{"formula": "ferroelectric o-phase (Pca21) ZrO₂ (001) layer between two grounded Mo (110) contacts", "case": "8 cation planes, body-centred cubic Mo strained to fit the film, ideally sharp interfaces, monodomain, P taken relative to cubic fluorite, top interface with 1/2 F added and 1/2 O removed per outermost cation, P toward the top interface", "xc": "r2SCAN+rVV10", "remark": "not checked against measurements", "mid-film out-of-plane polarization as a fraction of the bulk value [%]": 103}
{"formula": "Ru(acac)3* + O* → Ru(acac)2* + CH₃C(O)₂CHC(CH₃)O* on Ru(10-11)", "case": "acac: acetylacetonate", "xc": "r2SCAN+rVV10//rev-vdW-DF2", "remark": "the same calculation in rev-vdW-DF2 missed its lab check; close to its periodic image, so may depend on the cell's size; the saddle is only one stage's, and another may be higher; the barrier may be far too high, as the path may not begin at the reactant's lowest pose; DFT didn't follow the whole path", "activation barrier with respect to the separately adsorbed reactants [eV]": 2.13}
{"formula": "α-cristobalite SiO2(101) with 4.9 single silanols per nm²", "case": "O atom (in C3H9O4Si; bonded to 2 O) of the adsorbed product of the step O-SiMe2(OMe)* + O3 → O-SiMe(OMe)(OOOMe)* (earlier: SiMe2(OMe)2 binds at O-H and loses OMe as MeOH), coverage 0.61 per nm²", "xc": "r2SCAN on r2SCAN+rVV10 geometries", "remark": "the product may have lower forms; less sure, as electrons probably drifted into a level that the hole pulls down", "q_Bader(O) with the core hole (hole charge included) [e]": 0.02, "Bader electron gain ΔN of the adsorbate in response to core ionization (overestimates the transferred charge)": 0.08}
{"formula": "interstitial O in the near-interface region of the Al₂SiO₅/GaN(0001) system", "case": "1.3 Å deep in amorphous Al₂SiO₅, from the N-face GaN(000-1) interface (no. 2), bonded to 2 Al and 1 Si (charge +2) or to 3 Al (charge -2)", "xc": "TASK", "remark": "one site in one model; a metastable level in HSE06; the glass itself may hold the carrier; includes a wider rearrangement of the stack; its depth differs with its charge; the same calculation in HSE06 missed its lab check", "E_t − E_v (-1/-2), GaN [eV]": 0.29}
{"formula": "anatase titanium dioxide", "case": "Mn at the Ti position, total magnetic moment 2 μB for q = +1 and 3 μB for q = 0", "xc": "DFT-HSE06", "remark": "the same atoms are lower as another defect; the spin is unsure; may be a broken-symmetry spin state; such values missed their lab check", "effective harmonic phonon energy of the q = +1 potential energy curve in the +1/0 configuration coordinate diagram [meV]": 38, "Franck–Condon shift d_FC in charge state 0, from the geometry of charge state +1 [eV]": 1.36, "Huang–Rhys factor S for relaxation in charge state 0 from the geometry of charge state +1": 26, "effective harmonic phonon energy of the q = 0 potential energy curve in the +1/0 configuration coordinate diagram [meV]": 47, "PL FWHM (0 K, electron capture, initial charge +1) [eV]": 0.59}
{"formula": "Pt on Pd's site in amorphous Pd80Si20", "case": "mean over sites", "xc": "RPBE on r2SCAN geometries", "remark": "not checked against measurements; a learned potential made the glass; sites were chosen for an easy hop of the host's atom", "binding energy of the solute–V_Pd pair at neighbouring sites (positive = bound) [eV]": -0.04, "E_m into a neighbouring V_Pd [eV]": 0.35}
{"formula": "amorphous Si4O5N2", "case": "reaction Si-O + HCl → Si-Cl + H-O of one molecule with one Si-O bond, at one 1.64 Å bond picked as typical, with the attacked Si bonded to 3 O and 1 N, and the leaving O to 2 Si at an angle of 117° to the bond", "xc": "transition-state theory on r2SCAN+rVV10", "remark": "not checked against measurements; a learned potential made the glass; no tunnelling or back reaction", "log₁₀(k_0/s⁻¹) at 25 °C, with the zero-point term absorbed into the prefactor k_0": 12.6, "log10 of the rate constant in s⁻¹ from the pre-reaction complex at 400 °C": 5.4, "log10 of the number of reactions per bond per second at 400 °C when equilibrated with the gas at 1 bar": -8.9, "log₁₀(k_0/s⁻¹) at 400 °C, with the zero-point term absorbed into the prefactor k_0": 12.3, "log10 of the rate constant in s⁻¹ from the pre-reaction complex at 900 °C": 8.2, "log10 of the number of reactions per bond per second at 900 °C when equilibrated with the gas at 1 bar": -3.0}
{"formula": "boron nitride (BN)", "sg": "P6₃mc", "case": "wurtzite, uniaxial tension along [2-1-10], all other stress components relaxed", "xc": "DFT-r2SCAN", "remark": "past the first instability in r2SCAN", "E_strain at tensile strain ε = 17.5% [meV atom⁻¹]": 355.1, "E_strain at tensile strain ε = 20% [meV atom⁻¹]": 436.2, "E_strain at tensile strain ε = 22.5% [meV atom⁻¹]": 518.8, "E_strain at tensile strain ε = 25% [meV atom⁻¹]": 601.2, "E_strain at tensile strain ε = 27.5% [meV atom⁻¹]": 682.1}
{"formula": "ZnO", "sg": "P63mc", "case": "wurtzite structure, in biaxial tension in (11-20), equal strains in the plane, free along its normal", "xc": "DFT-PBEsol", "remark": "not checked against measurements", "theoretical strength σ_th under biaxial loading (first maximum of true stress vs. strain) [GPa]": 23.7, "engineering strain at the ideal biaxial strength [%]": 13.3}
{"formula": "zb-Al₀.₆₇Sc₀.₃₃N:Zn,Hf with Zn on 2.08% and Hf on 2.08% of cation sites", "case": "fully relaxed, single Al₃₀Sc₁₆HfZnN₄₈ SQS", "xc": "r2SCAN+rVV10", "mean q_B(Al) [e]": 2.48, "mean q_B(Sc) [e]": 1.86, "mean q_B(Zn) [e]": 1.04, "mean q_B(Hf) [e]": 2.29, "mean q_B(N) [e]": -2.24}
{"formula": "adsorbate-free Cr₂O₃(01-12)", "case": "reaction Cr* + ZrCl4(g) → [1 Zr in Cr's place, with 1 Cl adsorbed]* + CrCl3(g) at a top Cr atom (originally bonded to 5 O), surface unit cell of 1.32 nm²", "xc": "ωB97M-V//r2SCAN+rVV10", "remark": "not checked against measurements", "ΔE_conv [eV]": -0.44}
{"formula": "fluorite calcium fluoride", "case": "Sn interstitial migration, path: the lowest for long-range travel, charge +2", "xc": "DFT-HSE06", "remark": "depends on the cell's size; a rival form or path lies close; not checked against measurements", "migration volume (positive if pressure raises the barrier) [Å³]": 7.5, "dE_m/dε for in-plane biaxial strain, (001) plane (ε > 0 in tension) [meV/%]": -58, "(∂E_m/∂ε)_min over orientations, uniaxial stress along [110], tension positive [meV/%]": -68, "maximum strain derivative of the migration barrier over orientations, uniaxial stress along [110] (tensile strain positive) [meV/%]": 32}
{"formula": "trinickel silicide (Ni₃Si)", "sg": "Pm-3m", "case": "L1_2 structure, uniaxial tension along [110], all other stress components relaxed", "xc": "RPBE", "remark": "past the first instability in r2SCAN", "true stress in tension at 5% strain [GPa]": 9.72, "true stress in tension at 7.5% strain [GPa]": 12.1, "true stress in tension at 8.8% strain [GPa]": 12.7, "true stress in tension at 10% strain [GPa]": 12.8, "true stress in tension at 11.2% strain [GPa]": 12.6, "true stress in tension at 12.5% strain [GPa]": 12.0}
{"formula": "TaCl* on TaSi₂(10-12) (Si-terminated) with 5.2 Cl per nm² pre-adsorbed", "case": "1.53 nm² surface supercell", "xc": "optB88-vdW//rev-vdW-DF2", "remark": "the same calculation in rev-vdW-DF2 missed its lab check on clean surfaces; the layer rearranges into a higher form than its reference, and a lower one may exist", "formation energy, ΔE_form, using solid Ta, HCl gas and H₂ gas as references [eV]": -1.43, "change in adsorption energy relative to the clean surface (positive = weaker binding) [eV]": 0.28}
{"formula": "CH₃CCC(CH₃)O* → CH₃CCCCH₃* + O* on Co/Si-terminated CoSi₂(110)", "xc": "harmonic transition-state theory on r2SCAN+rVV10//rev-vdW-DF2", "remark": "the same calculation in rev-vdW-DF2 missed its lab check on barriers; the saddle has no imaginary mode on a rigid slab", "log₁₀ of the forward rate constant k_f (s⁻¹) at 200 °C": 5.8, "log₁₀ of the forward rate constant k_f (s⁻¹) at 300 °C": 6.9, "log₁₀ of the forward rate constant k_f (s⁻¹) at 400 °C": 7.6, "lg(k_rev/s⁻¹) at 300 °C, site-normalised, unit coverages": -1.1, "log10 of the reaction probability per incident gas molecule at 300 °C": 0.0}
{"formula": "Ca/W co-substituted Pca2₁ ZrO₂ (Ca on 3.12% of cation sites, W on 3.12% of cation sites)", "case": "fully relaxed, single Zr₃₀CaWO₆₄ SQS", "xc": "r2SCAN+rVV10", "effective coordination number of Ca": 6.8, "average bond distance of Ca to its bonded neighbors [Å]": 2.301, "effective coordination number of Zr": 6.7, "average bond distance of Zr to its bonded neighbors [Å]": 2.144, "effective coordination number of W": 6.2, "average bond distance of W to its bonded neighbors [Å]": 1.969}
{"formula": "pristine Rh(111)", "case": "O atom (bonded to 3 Rh of the surface) of the adsorbed product of the step OMe* → O* + CH3* (earlier: OMe is adsorbed alone), coverage = 1.01/nm2", "xc": "r2SCAN ΔSCF on r2SCAN+rVV10 geometries", "remark": "not checked against measurements; the product may have lower forms", "core-level O 1s binding-energy shift (relative to O bonded to H and C in gaseous MeOH, after adding the adsorbate-free surface's work function) [eV]": -4.22, "initial-state part of the O 1s shift (relative to O bonded to H and C in gaseous MeOH, after adding the adsorbate-free surface's work function) [eV]": 1.84, "final-state (screening) part of the O 1s shift (relative to O bonded to H and C in gaseous MeOH, after adding the adsorbate-free surface's work function) [eV]": -6.06}
{"formula": "reaction 3 HfI4(g) + 4 NH3(g) → Hf3N4(s) + 12 HI(g)", "xc": "RPBE//rev-vdW-DF2", "remark": "this method missed its lab check, putting depositions too far uphill", "ΔE_rxn (electronic) [eV]": 8.97, "free energy of reaction, ΔG_r, at 200 °C and a partial pressure of 1 bar for each gas [eV]": 4.91, "free energy of reaction, ΔG_r, at 300 °C and a partial pressure of 1 bar for each gas [eV]": 4.38, "free energy of reaction, ΔG_r, at 400 °C and a partial pressure of 1 bar for each gas [eV]": 3.85}
{"formula": "substitution step from [Zr(OH)₄(H₂O)₂] + C₆H₆O to [Zr(C₆H₅O)(OH)₃(H₂O)₂] + H₂O in water", "case": "ligand, in any protonation state: phenolate", "xc": "DLPNO-CCSD(T)/CBS//B3LYP-D4 plus ωB97M-V/SMD solvation with no outer waters", "remark": "not checked against measurements, and ωB97M-V/SMD's mean absolute error on binding constants is 9.3 log units", "base-10 logarithm of the equilibrium constant at 25 °C": 2.4}
{"formula": "vacancy on the C site near the SiO₂-on-4H-SiC(1-100) interface", "case": "on the 4H-SiC side, 2.0 Å from interface 1, site with 4 Si nearest neighbors", "xc": "HISS", "remark": "one site in one model; the defect moves or rebonds away from this site; the same calculation in HSE06 missed its lab check", "effective U for charge state 0 [eV]": 0.77}
{"formula": "α-gallium nitride", "case": "defect pair of Ge at the Ga position and Mn at the Ga position, charge 0, spin 5/2, about C1 symmetry, nucleus: Ga with 4 N at 1.91 to 1.96 Å, 3.18 Å from the atom with the most spin, the lower in isotropic coupling's size of 2 such", "xc": "PBEsol on HSE06 geometries", "remark": "the isotropic part lacks core polarization", "⁶⁹Ga isotropic hyperfine coupling [MHz]": 11.6, "dipolar hyperfine coupling T(⁶⁹Ga) (A∥ = A_iso + 2T) [MHz]": 0.68}
{"formula": "amorphous indium gallium zinc oxide with an atomic ratio of In:Ga:Zn = 2:1:2", "case": "O atom (bonded to 2 In and 1 Ga; to 2 In, 1 Ga and 1 Zn without the defect; 3.37 Å from the defect) at interstitial H (charge -1; as H on metal; nearest metals In at 1.8 Å, In at 2.2 Å, Ga at 2.7 Å, Zn at 2.8 Å and Ga at 2.9 Å)", "xc": "DFT-r2SCAN", "remark": "such values missed their lab check; a learned potential made the glass; usually not the lowest form at this charge", "oxygen-17 quadrupolar coupling C_Q [MHz]": 2.58, "EFG tensor asymmetry": 0.46}
{"formula": "InGaZnO₄ with an amorphous structure", "case": "H atom (of a hydroxyl; nearest O at 0.967 and 2.15 Å; its O has Ga at 1.91 Å (which has 4 O), Ga at 2.12 Å (5 O)) at interstitial H (charge -1; as a hydroxyl; nearest metals Ga at 2.6 Å, Ga at 2.7 Å, In at 2.9 Å, Ga at 3.0 Å and Ga at 3.4 Å)", "xc": "LAK on r2SCAN geometries", "remark": "such values missed their lab check, which had only other elements; a learned potential made the glass; metals trap two of the electrons, and in HSE06 such forms are almost never as stable as charge +1; includes a lasting rearrangement of the glass", "C_Q (e²qQ/h) of ²H [MHz]": 0.293, "EFG tensor asymmetry": 0.05}
{"formula": "monoclinic zirconia", "case": "defect pair of Ti at the Zr position and Y at the Zr position, charge 0, spin 1/2, about C1 symmetry, nucleus: Y with 7 O at 2.16 to 2.47 Å, part of the defect, 4.61 Å from the atom with the most spin", "xc": "r2SCAN on HSE06 geometries", "remark": "a lower, rearranged state exists; the isotropic part lacks core polarization", "isotropic HFCC of ⁸⁹Y [MHz]": -5.44, "Y-89 axial HFCC b (A∥ = a_iso + 2b) [MHz]": -1.33}
{"formula": "the reaction Al(dmap)* → Al* + dmap* on Al-terminated NiAl(100)", "case": "dmap: 1-dimethylamino-2-propoxide", "xc": "RPBE//rev-vdW-DF2", "remark": "this method puts whole depositions too far uphill", "reaction energy E_rxn, non-interacting separate adsorbates [eV]": -0.09}
{"formula": "In-Ga-O in the amorphous phase (In:Ga at. ratio 2:1)", "case": "O atom (bonded to 1 In and 2 Ga; 2.50 Å from the defect) at interstitial H (charge -1; as H on metal; nearest metals Ga at 1.7 Å, In at 2.2 Å, In at 2.8 Å, Ga at 2.9 Å and Ga at 3.1 Å)", "xc": "DFT-r2SCAN", "remark": "such values missed their lab check; a learned potential made the glass; the structure isn't a minimum in HSE06; usually not the lowest form at this charge", "oxygen-17 quadrupolar coupling C_Q [MHz]": 4.22, "EFG tensor asymmetry": 0.41}
{"formula": "the gas-phase dissociative ionization e⁻ + SbCl3(SMe2) → SbCl2(SMe2)⁺ + Cl + 2 e⁻", "xc": "B2GP-PLYP-D3(BJ)//ωB97X-D3(BJ)", "remark": "not checked against measurements", "minimum energy thermochemically required for the reaction at 0 K [eV]": 9.66}
{"formula": "a free-standing (011) film of 8 cation layers cut from polar orthorhombic (Pca21) HfO2", "case": "polar axis c, with 1 × (O replaced by 2 F) on each face per 37 Å² cell", "xc": "PBEsol on r2SCAN+rVV10 geometries", "remark": "not checked against measurements; includes the effect of the field from its faces' net charge; the bare film is only metastable; it may have no barrier to the lower form; only metastable", "total-energy change per oxygen atom of the bare film replaced by 2 F, with uptake of HF and release of H₂O (exothermic if negative) [eV]": -2.798}
{"formula": "wet-etch reaction in which aqueous NH₂O⁻ breaks the Ge-Ge bond of germanium modeled as a GeH(GeH₃)(OH)-GeH₃ cluster", "case": "3 additional explicit H₂O, etchant at 1 mol L⁻¹, associative reaction path", "xc": "r2SCAN-D4/SMD//B3LYP-D4", "remark": "this method missed its lab check; ωB97M-V's barriers for Ge and SiGe are far above those from measured etch rates", "Gibbs free energy barrier at 25 °C (largest rise from the reactants or any preceding minimum) [kJ mol⁻¹]": 68.4, "decadic logarithm of the Eyring–Polanyi rate per bond in s⁻¹ at 25 °C with etchant at 1 mol dm⁻³": 0.8}
{"formula": "hydroxylated α-Al₂O₃(0001) with 15.3 bridging OH/nm²", "case": "reaction O-H* + VO(OiPr)3 → O-VO(OiPr)2* + iPrOH (first ligand exchange), surface cell area 1.37 nm²", "xc": "ωB97M-V//r2SCAN+rVV10", "remark": "not checked against measurements", "E_ads before reaction (negative = bound) [eV]": -1.62, "reaction energy after desorption of the gaseous product, relative to the separated reactants [eV]": -0.66, "reaction energy ΔE, separated reactants → separated products, at the most favorable site found [eV]": -0.81, "E(adsorbed products) − E(separated reactants), before desorption [eV]": -0.94, "ΔE_des of the gaseous product [eV]": 0.28}
{"formula": "amorphous In-Zn oxide (In:Zn = 1:5)", "case": "Zn atom (bonded to 3 O; to 4 O without the defect; 3.78 Å from the defect) at an O vacancy (charge 0; the missing O was bonded to 1 In and 3 Zn; nearest metals Zn at 1.7 Å, Zn at 1.7 Å, Zn at 1.7 Å, In at 2.5 Å and In at 3.4 Å)", "xc": "LAK on r2SCAN geometries", "remark": "such values missed their lab check; a learned potential made the glass", "⁶⁷Zn NQCC (C_Q) [MHz]": 56.1}
{"formula": "antipolar orthorhombic (Pbca) HfO2 with Sr on 3.12% of the cation sites, compensating vacancies on 1.56% of the O sites and uncompensated vacancies on 1.56% of the O sites", "case": "stress-free, one quasi-random Hf31SrO62 cell", "xc": "DFT-r2SCAN", "remark": "not checked against measurements", "energy relative to the polar orthorhombic Pca2_1 phase [meV per formula unit]": -16.2}